Computed values

r²SCAN gives a Ga atom (neighbours O at 1.85, 1.85, 1.86 and 1.89 Å; nearest metal Ga at 3.02 Å; 4.64 Å from the defect) at an O vacancy holding one H (charge 0; as H on metal; the missing O was bonded to 3 Ga; nearest metals Ga at 1.8 Å, Ga at 2.0 Å, Ga at 2.1 Å, Ga at 3.2 Å and Ga at 3.4 Å) in amorphous Ga2O3 (remark: not checked against measurements; a learned potential made the glass; this method's Ga and In couplings were 30 to 70% too small in two measured radicals; the isotropic part lacks core polarization; this form is never the stable one in HSE06) an isotropic ⁶⁹Ga hyperfine coupling of 56.1 MHz, a principal ⁶⁹Ga hyperfine value (smallest in size) of 54.0 MHz, a principal ⁶⁹Ga hyperfine value (middle in size) of 54.0 MHz and a principal ⁶⁹Ga hyperfine value (largest in size) of 60.3 MHz.
r²SCAN gives a Ga atom (neighbours O at 1.80, 1.82, 1.86 and 1.88 Å; nearest metal Ga at 2.75 Å; 4.09 Å from the defect) at interstitial H (charge 0; as H on metal; nearest metals Zn at 1.6 Å, Ga at 3.5 Å, Ga at 4.1 Å, Ga at 4.2 Å and In at 4.4 Å) in low-density a-InGaZnO4 model with ρ = 4.75 g·cm⁻³ (remark: a learned potential made the glass; this method's Ga and In couplings were 30 to 70% too small in two measured radicals; the isotropic part lacks core polarization; this form is never the stable one in HSE06) an isotropic ⁶⁹Ga hyperfine coupling of -9.4 MHz, a principal ⁶⁹Ga hyperfine value (smallest in size) of -1.9 MHz, a principal ⁶⁹Ga hyperfine value (middle in size) of -12.7 MHz and a principal ⁶⁹Ga hyperfine value (largest in size) of -13.7 MHz.